Calculated properties

Calculations on a free-standing 2D crystal of WS2 (+2% biaxial strain in its plane) with SevenNet-0+D3(BJ) (machine-learned potential) yield a strain energy of 12.20 meV/atom and a mean in-plane stress (σ_xx + σ_yy)/2 (negative in compression) of 3.265 N/m. Calculations on LaAgO2 in R-3m, #166 (+2% uniaxial strain along [0001], other dimensions held) with LDA (remark: without LO-TO splitting) yield a highest phonon wavenumber at q = 0 (without LO–TO splitting) of 578 cm^-1.